Calculated properties

DFT (PBEsol) run on Mn2Fe3Pd3Ni2 intermetallic (P4mm, tetragonal), (110) face, 7.6 Å thin film (remark: not the ground state) finished: mean NN distance = 2.487 Å, separation of the film's two opposite outermost atomic planes = 6.292 Å, shortest interatomic distance d_min = 2.341 Å